Computed values

Task: estimate the transition-state theory on rev-vdW-DF2//r²SCAN+rVV10 result for the reaction AlMe2(OiPr) → AlMe(OiPr)* + Me* (AlMe2(OiPr) = isopropoxodimethylaluminium) on clean (0001) facet of Ru (1.01 nm² cell, gas at 10 Pa) (remark: this method missed its lab check on sticking probabilities; an upper limit; no saddle was found).
Answer: base-10 logarithm of the reactive sticking coefficient, 250 °C 0.0

Task: estimate the transition-state theory on rev-vdW-DF2//r²SCAN+rVV10 result for the reaction InMe3 → InMe2* + Me* (InMe3 = trimethylindium) at a full inhibitor layer of (dimethylamino)trimethylsilane (bound by SiMe3(NMe2) → SiC5H14N* + ½ H2; 2.0 per nm²), less one molecule per cell, on clean (110) facet of Mo (1.54 nm² cell, gas at 10 Pa) (remark: not checked against measurements; an upper limit; with estimated vibrations).
Answer: base-10 logarithm of the reactive sticking coefficient, 250 °C 0.0

Q: What does transition-state theory on rev-vdW-DF2//r²SCAN+rVV10 give for the reaction [C5H9O2]* + Ru(EtCp)2 → EtCp* + [C5H9O2]Ru(EtCp)* (Ru(EtCp)2 = bis(ethylcyclopentadienyl)ruthenium) at a full inhibitor layer of pivalic acid (bound by tBuCOOH → C5H9O2* + ½ H2; 3.9 per nm²), less one molecule per cell, on bare TiN(100) (1.78 nm² cell, gas at 10 Pa) (remark: not checked against measurements; a lower path may exist; a structure isn't fully relaxed; from a constrained structure, not a true saddle; with estimated vibrations)?
A: The base-10 logarithm of the reactive sticking coefficient, 250 °C is -72.6.

Q: What does transition-state theory with Eckart tunneling on ωB97M-V//ωB97X-D3(BJ) give for the gas-phase reaction Al(CH3CH(CH3)O)(CH3)2 + B(OH)(OSiH3)2 → Al(OB(OSiH3)2)(CH3CH(CH3)O)(CH3) + CH4 (second reactant: a molecular model of boron's hydroxyl; surface modeled: silica) (remark: not checked against measurements; overstated, as the saddle lies below the reactants)?
A: The decadic logarithm of the fraction of reactive collisions in the infinite-pressure limit at 100 °C is -6.6, the decadic logarithm of the fraction of reactive collisions in the infinite-pressure limit at 200 °C is -6.9, the decadic logarithm of the fraction of reactive collisions in the infinite-pressure limit at 300 °C is -7.0 and the decadic logarithm of the fraction of reactive collisions in the infinite-pressure limit at 400 °C is -7.1.

Task: estimate the transition-state theory with Eckart tunneling on ωB97M-V//ωB97X-D3(BJ) result for the gas-phase insertion SiH(N(CH3)2)3 + SiH2 → CH3N(CH3)Si(N(CH3)2)(SiH3)N(CH3)CH3 (remark: this method missed its lab check on rates; in ωB97M-V at 300 °C it's limited by collisions, so only an upper bound; overstated, as the saddle lies below the reactants; may be far slower at low pressure).
Answer: decadic logarithm of the fraction of reactive collisions in the infinite-pressure limit at 100 °C 0.0, decadic logarithm of the fraction of reactive collisions in the infinite-pressure limit at 200 °C 0.0, decadic logarithm of the fraction of reactive collisions in the infinite-pressure limit at 300 °C 0.0 and decadic logarithm of the fraction of reactive collisions in the infinite-pressure limit at 400 °C -0.2

Task: estimate the transition-state theory on optB88-vdW//r²SCAN+rVV10 result for the reaction [C4H10O3P]* + Mo(PhEt)2 → [C4H10O3P]Mo(PhEt)* + PhEt (Mo(PhEt)2 = bis(ethylbenzene)molybdenum) at a full inhibitor layer of butylphosphonic acid (bound by BuPO3H2 + OH* → PC4H10O3* + H2O; 3.4 per nm²), less one molecule per cell, on amorphous SiO2 with 4.1×10¹⁴ OH/cm² (1.45 nm² cell, gas at 10 Pa) (remark: not checked against measurements; no saddle was found; one patch of a glass that a learned potential made; the products lie above the transition state; the slab has a lower form; with estimated vibrations).
Answer: base-10 logarithm of the reactive sticking coefficient, 250 °C -24.0

Q: What does transition-state theory on rev-vdW-DF2//r²SCAN+rVV10 give for the reaction OH* + MeSH → SMe* + H2O (MeSH = methanethiol) on amorphous Al2O3 with 7.2×10¹⁴ OH/cm² (1.11 nm² cell, gas at 10 Pa) (remark: this method missed its lab check on sticking probabilities; no saddle was found; one patch of a glass that a learned potential made; the slab has a lower form)?
A: The base-10 logarithm of the reactive sticking coefficient, 250 °C is -9.8.

Task: estimate the transition-state theory with Eckart tunneling on ωB97M-V//ωB97X-D3(BJ) result for the gas-phase reaction Ru(C2H5)Cp(CO)2 + cyclo[OSiH2OSiH2OSiH2OSiH2] → Ru(OSiH2OSiH2OSiH2OSiH2CH2CH3)Cp(CO)2 (second reactant: a molecular model of a siloxane ring of four Si; surface modeled: silica) (remark: not checked against measurements; part of the path wasn't followed, so the barrier may be higher).
Answer: decadic logarithm of the fraction of reactive collisions in the infinite-pressure limit at 100 °C -39.4, decadic logarithm of the fraction of reactive collisions in the infinite-pressure limit at 200 °C -32.6, decadic logarithm of the fraction of reactive collisions in the infinite-pressure limit at 300 °C -28.1 and decadic logarithm of the fraction of reactive collisions in the infinite-pressure limit at 400 °C -25.0

Task: estimate the transition-state theory with Eckart tunneling on ωB97M-V//ωB97X-D3(BJ) result for the oxygen-transfer redox reaction Co(CO)3(g) + N2O(g) → CoO(CO)3(g) + N2(g) (remark: this method missed its lab check on rates; spin-contaminated; needs a change of spin, so may be far slower).
Answer: log10 of the reaction probability per collision (100 °C, doublet path, high-pressure limit) -13.2, log10 of the reaction probability per collision (200 °C, doublet path, high-pressure limit) -11.1, log10 of the reaction probability per collision (300 °C, doublet path, high-pressure limit) -9.7 and log10 of the reaction probability per collision (400 °C, doublet path, high-pressure limit) -8.7

Task: estimate the transition-state theory on rev-vdW-DF2//r²SCAN+rVV10 result for the reaction Mo(C6H6)2 → C12H11Mo* + H* (by C-H scission) at a full inhibitor layer of aniline (bound by aniline → C6H6N* + ½ H2; 2.0 per nm²), less one molecule per cell, on clean (110) facet of W (1.48 nm² cell, gas at 10 Pa) (remark: not checked against measurements; a structure isn't fully relaxed; an unconfirmed saddle; with estimated vibrations).
Answer: base-10 logarithm of the reactive sticking coefficient, 250 °C 0.0

Task: estimate the transition-state theory with Eckart tunneling on ωB97M-V//ωB97X-D3(BJ) result for the gas-phase oxidative addition Mo(CH2CHCH2)Cp(CO) + SiH2Cl2 → MoH(CH2CHCH2)(SiHCl2)Cp(CO) (remark: this method missed its lab check on rates; may be far slower at low pressure).
Answer: decadic logarithm of the fraction of reactive collisions in the infinite-pressure limit at 100 °C -7.4, decadic logarithm of the fraction of reactive collisions in the infinite-pressure limit at 200 °C -7.2, decadic logarithm of the fraction of reactive collisions in the infinite-pressure limit at 300 °C -7.0 and decadic logarithm of the fraction of reactive collisions in the infinite-pressure limit at 400 °C -6.9

Q: What does transition-state theory with Eckart tunneling on ωB97M-V//ωB97X-D3(BJ) give for the gas-phase ligand exchange Ru(C2H5)Cp(CO)2 + BH3 → RuHCp(CO)2 + BH2CH2CH3 (remark: not checked against measurements; part of the path wasn't followed, so the barrier may be higher)?
A: The decadic logarithm of the fraction of reactive collisions in the infinite-pressure limit at 100 °C is -15.0, the decadic logarithm of the fraction of reactive collisions in the infinite-pressure limit at 200 °C is -12.8, the decadic logarithm of the fraction of reactive collisions in the infinite-pressure limit at 300 °C is -11.4 and the decadic logarithm of the fraction of reactive collisions in the infinite-pressure limit at 400 °C is -10.3.

Q: What does transition-state theory on rev-vdW-DF2//r²SCAN+rVV10 give for the reaction Mo(C6H6)2 → Mo(C6H6)* + C6H6 on amorphous WO3 with 4.1 OH per nm² (a model of tungsten's native oxide) (1.46 nm² cell, gas at 10 Pa) (remark: this method missed its lab check on sticking probabilities; a lower path may exist; a structure isn't fully relaxed; an upper limit; from a constrained structure, not a true saddle; may be too low, as electrons probably enter the slab's coarsely sampled conduction band; one patch of a glass that a learned potential made; with estimated vibrations)?
A: The base-10 logarithm of the reactive sticking coefficient, 250 °C is -3.8.

Task: estimate the transition-state theory with Eckart tunneling on ωB97M-V//ωB97X-D3(BJ) result for the gas-phase reaction Si(CH3)2(N(CH3)2)2 + Si(OCH3)(OSiH3)3 → Si(CH3)2(N(CH3)2)(OSi(OSiH3)3) + N(CH3)3 (second reactant: a molecular model of a methoxy group; surface modeled: silica) (remark: not checked against measurements).
Answer: decadic logarithm of the fraction of reactive collisions in the infinite-pressure limit at 100 °C -45.7, decadic logarithm of the fraction of reactive collisions in the infinite-pressure limit at 200 °C -37.9, decadic logarithm of the fraction of reactive collisions in the infinite-pressure limit at 300 °C -32.7 and decadic logarithm of the fraction of reactive collisions in the infinite-pressure limit at 400 °C -29.1

Task: estimate the transition-state theory with Eckart tunneling on ωB97M-V//ωB97X-D3(BJ) result for the vapor-phase conversion of MoOCl3 and SiH2I2 into MoOCl2I and SiH2ClI by exchange of ligands (remark: not checked against measurements).
Answer: decadic logarithm of the fraction of reactive collisions in the infinite-pressure limit at 100 °C -10.5, decadic logarithm of the fraction of reactive collisions in the infinite-pressure limit at 200 °C -9.7, decadic logarithm of the fraction of reactive collisions in the infinite-pressure limit at 300 °C -9.2 and decadic logarithm of the fraction of reactive collisions in the infinite-pressure limit at 400 °C -8.8

Q: What does transition-state theory with Eckart tunneling on ωB97M-V//ωB97X-D3(BJ) give for the gas-phase reaction Al(CH3)3 + SiH3NHSiH3 → Al(N(SiH3)2)(CH3)2 + CH4 (second reactant: a molecular model of an imide bridge; surface modeled: silicon nitride) (remark: not checked against measurements)?
A: The decadic logarithm of the fraction of reactive collisions in the infinite-pressure limit at 100 °C is -8.2, the decadic logarithm of the fraction of reactive collisions in the infinite-pressure limit at 200 °C is -7.8, the decadic logarithm of the fraction of reactive collisions in the infinite-pressure limit at 300 °C is -7.5 and the decadic logarithm of the fraction of reactive collisions in the infinite-pressure limit at 400 °C is -7.2.

Q: What does transition-state theory with Eckart tunneling on ωB97M-V//ωB97X-D3(BJ) give for the reaction of SiCl(CH3)3 with CH3OH to form SiCl(CH3)2(OCH3) and CH4 in the gas phase (remark: this method missed its lab check on rates)?
A: The decadic logarithm of the fraction of reactive collisions in the infinite-pressure limit at 100 °C is -26.8, the decadic logarithm of the fraction of reactive collisions in the infinite-pressure limit at 200 °C is -22.3, the decadic logarithm of the fraction of reactive collisions in the infinite-pressure limit at 300 °C is -19.4 and the decadic logarithm of the fraction of reactive collisions in the infinite-pressure limit at 400 °C is -17.3.

Q: What does transition-state theory with Eckart tunneling on ωB97M-V//ωB97X-D3(BJ) give for the gas-phase reaction Hf(CH3O)3Cp + HOSiH2OSiH2OH → Hf(OSiH2OSiH2OH)(CH3O)2Cp + CH3OH (second reactant: a molecular model of a pair of neighbouring silanols; surface modeled: silica) (remark: not checked against measurements; a proton relay through the neighboring OH wasn't searched, and can be far lower; overstated, as the saddle lies below the reactants)?
A: The decadic logarithm of the fraction of reactive collisions in the infinite-pressure limit at 100 °C is -1.2, the decadic logarithm of the fraction of reactive collisions in the infinite-pressure limit at 200 °C is -2.8, the decadic logarithm of the fraction of reactive collisions in the infinite-pressure limit at 300 °C is -3.8 and the decadic logarithm of the fraction of reactive collisions in the infinite-pressure limit at 400 °C is -4.5.

Task: estimate the transition-state theory with Eckart tunneling on ωB97M-V//ωB97X-D3(BJ) result for the gas-phase ligand exchange Ru(EtCp)(dmpd) + Al(CH3)3 → Ru(EtCp)(CH3) + Al(dmpd)(CH3)2 (dmpd: 2,4-dimethylpentadienyl) (remark: not checked against measurements; in ωB97M-V at 300 °C it's limited by the products' separation, so only an upper bound).
Answer: decadic logarithm of the fraction of reactive collisions in the infinite-pressure limit at 100 °C -34.2, decadic logarithm of the fraction of reactive collisions in the infinite-pressure limit at 200 °C -26.5, decadic logarithm of the fraction of reactive collisions in the infinite-pressure limit at 300 °C -21.4 and decadic logarithm of the fraction of reactive collisions in the infinite-pressure limit at 400 °C -17.8

Q: What does transition-state theory on optB88-vdW//r²SCAN+rVV10 give for the reaction O-H* + Hf(MeCp)2Me(OMe) → O-Hf(MeCp)2Me* + MeOH (Hf(MeCp)2Me(OMe) = methoxo(methyl)bis(methylcyclopentadienyl)hafnium) on amorphous MoO3 with 4.1 OH per nm² (a model of molybdenum's native oxide) (1.46 nm² cell, gas at 10 Pa) (remark: r2SCAN+rVV10 missed its lab check on sticking probabilities; a lower, reacted state exists; an upper limit; from a constrained structure, not a true saddle; one patch of a glass that a learned potential made; with estimated vibrations)?
A: The base-10 logarithm of the reactive sticking coefficient, 250 °C is 0.0.

Task: estimate the transition-state theory with Eckart tunneling on ωB97M-V//ωB97X-D3(BJ) result for the gas-phase abstraction MoI4 + H → MoI3 + HI (remark: not checked against measurements; in ωB97M-V at 300 °C it's limited by collisions, so only an upper bound; a lower saddle may exist; overstated, as the saddle lies below the reactants).
Answer: decadic logarithm of the fraction of reactive collisions in the infinite-pressure limit at 100 °C 0.0, decadic logarithm of the fraction of reactive collisions in the infinite-pressure limit at 200 °C 0.0, decadic logarithm of the fraction of reactive collisions in the infinite-pressure limit at 300 °C 0.0 and decadic logarithm of the fraction of reactive collisions in the infinite-pressure limit at 400 °C 0.0

Q: What does transition-state theory with Eckart tunneling on ωB97M-V//ωB97X-D3(BJ) give for the vapor-phase oxidative addition (OA) step PtCl2(CO)2 + CH4 → PtH(CH3)Cl2(CO)2 (remark: this method missed its lab check on rates; may be far slower at low pressure)?
A: The decadic logarithm of the fraction of reactive collisions in the infinite-pressure limit at 100 °C is -33.2, the decadic logarithm of the fraction of reactive collisions in the infinite-pressure limit at 200 °C is -26.9, the decadic logarithm of the fraction of reactive collisions in the infinite-pressure limit at 300 °C is -22.8 and the decadic logarithm of the fraction of reactive collisions in the infinite-pressure limit at 400 °C is -19.8.

Q: What does transition-state theory with Eckart tunneling on ωB97M-V//ωB97X-D3(BJ) give for the reaction RuOF4(g) + SiH3N(CH3)2(g) → RuO(N(CH3)2)F3(g) + SiH3F(g) (remark: not checked against measurements; in ωB97M-V at 300 °C it's limited by collisions, so only an upper bound; overstated, as the saddle lies below the reactants)?
A: The decadic logarithm of the fraction of reactive collisions in the infinite-pressure limit at 100 °C is 0.0, the decadic logarithm of the fraction of reactive collisions in the infinite-pressure limit at 200 °C is 0.0, the decadic logarithm of the fraction of reactive collisions in the infinite-pressure limit at 300 °C is 0.0 and the decadic logarithm of the fraction of reactive collisions in the infinite-pressure limit at 400 °C is -0.1.

Task: estimate the transition-state theory on HSE06-D3(BJ)//r²SCAN+rVV10 result for the reaction [C2H5O]* + Hf(NMe2)4 → NMe2* + [C2H5O]Hf(NMe2)3 (Hf(NMe2)4 = tetrakis(dimethylamido)hafnium) at a full inhibitor layer of ethanol (bound by EtOH + OH* → C2H5O* + H2O; 4.1 per nm²) on amorphous TiO2 with 4.1×10¹⁴ OH/cm² (1.46 nm² cell, gas at 10 Pa) (remark: not checked against measurements; no saddle was found; one patch of a glass that a learned potential made; the products lie above the transition state; with estimated vibrations).
Answer: base-10 logarithm of the reactive sticking coefficient, 250 °C -0.3

Q: What does transition-state theory with Eckart tunneling on ωB97M-V//ωB97X-D3(BJ) (ωB97X-V for some structures) give for the gas-phase oxidative addition MoCp(CO)(NO) + SiH2Cl2 → Mo(SiH2Cl)CpCl(CO)(NO) (remark: this method missed its lab check on rates; overstated, as the saddle lies below the reactants; may be far slower at low pressure)?
A: The decadic logarithm of the fraction of reactive collisions in the infinite-pressure limit at 100 °C is 0.0, the decadic logarithm of the fraction of reactive collisions in the infinite-pressure limit at 200 °C is -0.2, the decadic logarithm of the fraction of reactive collisions in the infinite-pressure limit at 300 °C is -1.0 and the decadic logarithm of the fraction of reactive collisions in the infinite-pressure limit at 400 °C is -1.7.

Q: What does transition-state theory with Eckart tunneling on ωB97M-V//ωB97X-D3(BJ) give for the gas-phase protolysis Ru(EtCp)(dmpd) + N2H4 → Ru(NH2NH)(EtCp) + Hdmpd (Hdmpd: 2,4-dimethyl-1,3-pentadiene, dmpd: 2,4-dimethylpentadienyl) (remark: this method missed its lab check on rates)?
A: The decadic logarithm of the fraction of reactive collisions in the infinite-pressure limit at 100 °C is -18.8, the decadic logarithm of the fraction of reactive collisions in the infinite-pressure limit at 200 °C is -16.0, the decadic logarithm of the fraction of reactive collisions in the infinite-pressure limit at 300 °C is -14.2 and the decadic logarithm of the fraction of reactive collisions in the infinite-pressure limit at 400 °C is -12.9.

Task: estimate the transition-state theory with Eckart tunneling on ωB97M-V//ωB97X-D3(BJ) result for the gas-phase reaction CoCp(CO) + Si(OH)(NH2)3 → CoH(OSi(NH2)3)Cp(CO) (second reactant: a molecular model of a silanol on nitride; surface modeled: silicon nitride) (remark: not checked against measurements; needs a change of spin, so may be far slower).
Answer: log10(k∞/k_coll) at 100 °C on the singlet surface -20.8, log10(k∞/k_coll) at 200 °C on the singlet surface -18.0, log10(k∞/k_coll) at 300 °C on the singlet surface -16.2 and log10(k∞/k_coll) at 400 °C on the singlet surface -14.9

Task: estimate the transition-state theory with Eckart tunneling on ωB97M-V//ωB97X-D3(BJ) result for the gas-phase ligand exchange Zn(CH3)2 + Zn(C2H5)2 → Zn(C2H5)(CH3) + Zn(C2H5)(CH3) (remark: not checked against measurements).
Answer: decadic logarithm of the fraction of reactive collisions in the infinite-pressure limit at 100 °C -7.4, decadic logarithm of the fraction of reactive collisions in the infinite-pressure limit at 200 °C -6.9, decadic logarithm of the fraction of reactive collisions in the infinite-pressure limit at 300 °C -6.6 and decadic logarithm of the fraction of reactive collisions in the infinite-pressure limit at 400 °C -6.4

Task: estimate the transition-state theory with Eckart tunneling on ωB97M-V//ωB97X-D3(BJ) result for the gas-phase ligand exchange Ru(Me-amd)2(CO)2 + Al(CH3)3 → Ru(Me-amd)(CH3)(CO)2 + Al(Me-amd)(CH3)2 (Me-amd: N,N'-dimethylacetamidinate) (remark: not checked against measurements; overstated, as the saddle lies below the reactants).
Answer: decadic logarithm of the fraction of reactive collisions in the infinite-pressure limit at 100 °C -4.2, decadic logarithm of the fraction of reactive collisions in the infinite-pressure limit at 200 °C -4.9, decadic logarithm of the fraction of reactive collisions in the infinite-pressure limit at 300 °C -5.3 and decadic logarithm of the fraction of reactive collisions in the infinite-pressure limit at 400 °C -5.5

Task: estimate the transition-state theory with Eckart tunneling on ωB97M-V//ωB97X-D3(BJ) result for the gas-phase protolysis WH2Cp2 + HCl → WH2CpCl + CpH (remark: this method missed its lab check on rates; a far lower saddle may exist).
Answer: decadic logarithm of the fraction of reactive collisions in the infinite-pressure limit at 100 °C -19.8, decadic logarithm of the fraction of reactive collisions in the infinite-pressure limit at 200 °C -16.4, decadic logarithm of the fraction of reactive collisions in the infinite-pressure limit at 300 °C -14.2 and decadic logarithm of the fraction of reactive collisions in the infinite-pressure limit at 400 °C -12.7

Q: What does transition-state theory with Eckart tunneling on ωB97M-V//ωB97X-D3(BJ) give for the gas-phase abstraction Ru(cymene)(tmm) + OH → Ru(cyclo[C(C(CH3)2)CHCHC(CH3)CHCH])(tmm) + H2O (cymene: p-cymene, tmm: trimethylenemethane) (remark: not checked against measurements; overstated, as the saddle lies below the reactants)?
A: The decadic logarithm of the fraction of reactive collisions in the infinite-pressure limit at 100 °C is -1.0, the decadic logarithm of the fraction of reactive collisions in the infinite-pressure limit at 200 °C is -1.6, the decadic logarithm of the fraction of reactive collisions in the infinite-pressure limit at 300 °C is -2.0 and the decadic logarithm of the fraction of reactive collisions in the infinite-pressure limit at 400 °C is -2.3.

Task: estimate the transition-state theory on HSE06-D3(BJ)//r²SCAN+rVV10 result for the reaction [C4H9S]* + MoCl5 → Cl* + [C4H9S]MoCl4 at a full inhibitor layer of butanethiol (bound by BuSH + OH* → C4H9S* + H2O; 3.1 per nm²), less one molecule per cell, on amorphous Ta2O5 with 4.7×10¹⁴ OH/cm² (1.27 nm² cell, gas at 10 Pa) (remark: not checked against measurements; one patch of a glass that a learned potential made; the slab has a lower form; with estimated vibrations).
Answer: base-10 logarithm of the reactive sticking coefficient, 400 °C 0.0